With HSE06, we obtain for B at the Ga position adjacent to As at the N position in wurtzite gallium(III) nitride (remark: As_N–B_Ga(+4) may not be converged) a (2+/4+) defect level above the top of the valence band of 0.23 eV and a (2+/4+) defect level below the bottom of the conduction band of 2.97 eV.
With r2SCAN+rVV10, we obtain for stannite Cu₂CdSiTe₄(110) (I4̄2m) (top layer a half layer of Cu, then Te) a γ_surf of 0.7 J m⁻².
Calculations on a single tin impurity atom in Hf1 Mn1 Sb2 (P3̄m1) with r2SCAN (remark: it replaces Sb; with a chemical potential of -0.52 eV for the replaced atom) yield a heat of solution ΔH_sol from the pure element of 0.22 eV.
Calculations on interstitial H in double perovskite Sr₂DyNbO₆ with r2SCAN with HSE06 band edges (remark: 4f levels left out) yield a (1−/1+) defect level above the top of the valence band of 4.12 eV and a (1−/1+) defect level below the bottom of the conduction band of 0.75 eV.
Calculations on Pr at the Mg position in Be1 Mg1 P4 Sn2 (I4̄) with r2SCAN with HSE06 band edges yield a PL band width W(300 K) for hole capture by the -1 state of 0.45 eV.
Calculations on interstitial H in potassium metatitanate (Cmcm) (in the growth that favours it most) with r2SCAN with HSE06 band edges yield a defect formation energy of the +1 charge state for E_F at the valence band edge of -1.75 eV, a defect formation energy of the 0 charge state for E_F at the valence band edge of 2.64 eV and a defect formation energy of the -1 charge state for E_F at the valence band edge of 5.77 eV.
With r2SCAN with HSE06 band edges, we obtain for interstitial H in barium tungsten oxide-II (in the growth that favours it most) a defect formation energy of the +1 charge state for E_F at the valence band edge of -2.28 eV, a defect formation energy of the 0 charge state for E_F at the valence band edge of 1.47 eV and a defect formation energy of the -1 charge state for E_F at the valence band edge of 5.98 eV.
Calculations on Ga1 Na3 S3(001) (P2₁/c) (top layer S, then Na, from the bulk band edges) with HSE06 yield a CBM depth below vacuum of 1.8 eV.
Calculations on the (011) surface of Ni2RhS4 (Imma) (ending in half a plane of Ni2Rh over 4 S) with r2SCAN yield a Rh surface-atom displacement along the outward normal, referenced to the slab center of -1.53 Å.
Calculations on Nb at the Hf position in beta-hafnium molybdate with r2SCAN with HSE06 band edges (remark: further charges may be stable) yield a ZPL energy for hole capture by the 0 charge state of 3.54 eV, a structural relaxation energy after a defect of charge 0 captures a hole of 0.78 eV, an avg. phonon energy (h⁺ capture at q = 0) of 75 meV, a lower bound on the HR factor for hole capture at charge 0 of 10.4, a classical energy barrier for hole capture by multiphonon emission at charge 0 of 2.42 eV and an emission maximum assuming radiative hole capture by a center of charge 0 of 2.75 eV.
Calculations on C on O's site next to Zn on In's site in bixbyite In2O3 (Ia-3) with PBE0 (remark: C_O–Zn_In(+5) may not be converged; C_O(+6) may not be converged) yield a complex binding energy (C(O) (q = +6) + Zn(In) (q = -1) -> (C(O)–Zn(In)) (q = +5), isolated defects minus complex) of 3.81 eV.
With r2SCAN, we obtain for the (101̄0) face of silver hexacyanocobaltate(III) (P3̄1m) (top layer a half layer of Ag, then 2 N) a half the trace of the surface stress tensor (tensile positive) of -0.1 N/m.
With r2SCAN, we obtain for a random alloy of Fe3B0.5C0.5 (Pnma) a formation energy from the elements of 0.0 eV/atom.
Calculations on ordered Rb₀.₅Li₀.₅F(010) (C2/c) (top layer 2 Li, then F, from the bulk band edges) with HSE06 yield an ionization potential (IP) of 8.2 eV.
Calculations on interstitial Ba in Ba4 Sb4 Ti1 (P4₂/nmc) (in the growth that favours it most) with r2SCAN+rVV10 with HSE06 band edges (remark: further charges may be stable) yield a defect formation energy of the +2 charge state for E_F at the valence band edge of 1.84 eV and a defect formation energy of the +1 charge state for E_F at the valence band edge of 2.31 eV.
Calculations on the (001) surface of SrCo2(PO4)2 (P-1) (ending in Co over O) with r2SCAN+U yield a local moment on the cobalt atoms nearest the surface of 2.52 μB.